First-principles data

At the rev-vdW-DF2 level, RuF on the (0001) surface of ruthenium shows a shortest bond from adsorbate Ru to surface Ru of 2.39 angstrom and a Ru–F bond length in the adsorbate of 1.87 angstrom.